DFT results

We ran HSE06 on In on Hf's site near the interface of amorphous HfO2 on amorphous In2O3 (2.2 Å into the amorphous HfO2 from interface 1, at a site bonded to 6 O) (remark: one site in one model; involves a charge at which the stack's own anions bond to each other; this method missed its lab check) and found that its transition level above valence band of amorphous In2O3 (+1/-1) is 1.49 eV, its transition level below conduction band of amorphous In2O3 (+1/-1) is 0.55 eV, its transition level above valence band of amorphous HfO2 (+1/-1) is 1.77 eV and its transition level below conduction band of amorphous HfO2 (+1/-1) is 3.78 eV.